We ran r2SCAN on orthorhombic MoW₂Si₆ in No. 21 and found that its states at Fermi level with spin-orbit coupling is 0.009 per eV per atom. When TaNbRh2Sn2 in Pm is calculated with r2SCAN, the mean Bader charge (Ta) is 1.38 e, the mean Bader charge (Nb) is 1.30 e, the mean Bader charge (Rh) is -1.46 e and the mean Bader charge (Sn) is 0.12 e. We ran r2SCAN on rhombohedral Sc₈CTe₄Se₃ in No. 166 and found that its field gradient Vzz (C) is 0.02 ×10²¹ V/m², its field gradient Vzz (Se) is -4.15 ×10²¹ V/m² and its field gradient's asymmetry (Se) is 0.99. When monoclinic SnPd₂BaSb in No. 11 is calculated with r2SCAN, the reflectance (450 nm) is 25 %, the reflectance (550 nm) is 56 %, the reflectance (633 nm) is 64 % and the reflectance (650 nm) is 64 %. When triclinic IrTi₆N in No. 2 is calculated with r2SCAN, the formation energy is -0.80 eV per atom. When NbCo3Al2 in P4/mmm is calculated with r2SCAN, the nearest neighbours (Co–Al) is 2.47 Å and the nearest neighbours (Nb–Co) is 2.67 Å. When monoclinic Ca(N₃)₂·2H₂O in No. 14 is calculated with r²SCAN+rVV10 shifted to the HSE06 gap, the refractive index at 589 nm (at 7° from c) is 1.54, the refractive index at 589 nm (along b) is 1.57 and the refractive index at 589 nm (nearly perpendicular to the bc plane) is 2.36. We ran r²SCAN+rVV10 on monoclinic PbCuSO₆H₂ in No. 11 and found that its bulk over shear modulus is 2.53, its longitudinal sound speed is 3.82 km/s, its transverse sound speed is 1.94 km/s, its mean sound speed is 2.18 km/s, its Debye temperature is 290 K and its minimum lattice thermal conductivity is 0.86 W/(m K). When rhombohedral PuSrBr₄ in No. 166 is calculated with r²SCAN+rVV10, the net magnetic moment is 1.00 μB per atom. We ran r²SCAN+U on Rb3PuO4 in P2/c and found that its electrons per atom (filled shells, Rb 4p) is 5.9, its band centre from the valence band top (filled shells, Rb 4p) is -10.68 eV, its electrons per atom (filled shells, Pu 6d) is 1.6, its band centre from the valence band top (filled shells, Pu 6d) is -2.92 eV, its electrons per atom (filled shells, Pu 5f) is 4.7 and its band centre from the valence band top (filled shells, Pu 5f) is -1.64 eV. When Zr6Ir7Ga16 in Fm-3m is calculated with r2SCAN, the formation energy is -0.67 eV per atom. When rhombohedral PuLa₃Rb₃S₈ in No. 166 is calculated with r²SCAN+rVV10, the magnetisation is 0.098 T. When hexagonal CuPtPa in No. 194 is calculated with r2SCAN, the reflectance (450 nm) is 52 %, the reflectance (550 nm) is 49 %, the reflectance (633 nm) is 55 % and the reflectance (650 nm) is 55 %. When La2MgAg in P4/mmm is calculated with r2SCAN, the plasma frequency is 3.56 eV, the rms Fermi velocity is 4.24 ×10⁵ m/s, the resistivity times mean free path is 19.8 ×10⁻¹⁶ Ω m², the lowest plasma frequency is 3.53 eV, the highest plasma frequency is 3.62 eV and the resistivity times mean free path along best axis is 18.4 ×10⁻¹⁶ Ω m². We ran r2SCAN on monoclinic Ru₂CaSrSi₄ in No. 6 and found that its resistivity times mean free path along worst axis is 32.3 ×10⁻¹⁶ Ω m². We ran r²SCAN+rVV10 on monoclinic La₅SrP₆ in No. 12 and found that its interband ε2 (3 eV) is 5.3 and its interband ε2 (5 eV) is 6.4. When C8H11NO7 in P-1 is calculated with r²SCAN+rVV10, the bulk over shear modulus is 2.10, the longitudinal sound speed is 4.87 km/s, the transverse sound speed is 2.63 km/s, the mean sound speed is 2.94 km/s, the Debye temperature is 433 K and the minimum lattice thermal conductivity is 1.4 W/(m K). We ran HSE06 on AgCu2GaTe4 in I-42m and found that its computed band gap is 0.00 eV. We ran r2SCAN on rhombohedral Fe₈MnY₃ in No. 160 and found that its magnetisation is 1.28 T and its spin polarisation at Fermi level is -73 %. We ran r²SCAN shifted to the HSE06 gap on monoclinic RhBiLa₂O₆ in No. 14 and found that its computed onset above band gap is 0.15 eV, its onset of direct absorption at 10 per μm is 2.96 eV, its direct absorption at 589 nm is 0.00 per μm and its efficiency of an ideal solar cell 0.5 μm thick by direct absorption is 7.2 %. We ran r2SCAN on Pr2Co6Al19 in C2/m and found that its states at the Fermi level per eV per atom of its element (Pr 5d) is 0.35, its states at the Fermi level per eV per atom of its element (Co 3d) is 0.38 and its states at the Fermi level per eV per atom of its element (Al 3p) is 0.16. We ran r2SCAN on Ti6Ir5Pd in C2/m and found that its resistivity times mean free path along worst axis is 38.2 ×10⁻¹⁶ Ω m². When tetragonal GaZn₂Pd₄Ti in No. 123 is calculated with r2SCAN, the quadrupole coupling size (Pd) is 85.7 MHz, the highest NQR line (Pd) is 25.6 MHz, the field gradient Vzz (Ga) is 1.59 ×10²¹ V/m², the field gradient's asymmetry (Ga) is 0.00, the quadrupole coupling size (Ga) is 6.57 MHz and the highest NQR line (Ga) is 3.28 MHz. When trigonal Rh₂FeSr₄O₉ in No. 150 is calculated with r²SCAN+U shifted to the HSE06 gap, the refractive index at 589 nm (across c) is 2.14 and the refractive index at 589 nm (along c) is 4.14. We ran HSE06 on Ba2GaGeAs in P21/m and found that its computed band gap is 0.27 eV. We ran r2SCAN on TaAlB in Cmcm and found that its states at the Fermi level per eV per atom of its element (Ta 5d) is 0.68, its states at the Fermi level per eV per atom of its element (Al 3p) is 0.15 and its states at the Fermi level per eV per atom of its element (B 2p) is 0.074. When triclinic C₈H₁₁NO₃S₂ in No. 2 is calculated with HSE06, the computed least direct gap is 3.65 eV and the computed band gap with spin-orbit coupling is 3.61 eV. When ScPd2Zn in Fm-3m is calculated with r2SCAN, the reflectance (450 nm) is 34 %, the reflectance (550 nm) is 40 %, the reflectance (633 nm) is 44 % and the reflectance (650 nm) is 46 %. When orthorhombic AuAsSe in No. 29 is calculated with r²SCAN+rVV10, the electron mass (along c) is 0.20 m_e, the electron mass (along a) is 0.39 m_e and the electron mass (along b) is 0.63 m_e. We ran r2SCAN on La2Pd5Si3 in Cmc21 and found that its nearest neighbours (Pd–Si) is 2.39 Å, its nearest neighbours (La–Pd) is 3.13 Å and its nearest neighbours (La–Si) is 3.13 Å. We ran r2SCAN on ZrNi4P2 in P42/mnm and found that its quadrupole coupling size (Ni) is 8.48 MHz, its highest NQR line (Ni) is 4.53 MHz, its field gradient Vzz (P) is 1.30 ×10²¹ V/m² and its field gradient's asymmetry (P) is 0.46. When monoclinic InBa₃Si in No. 12 is calculated with r2SCAN, the volume is 41.2 Å³ per atom.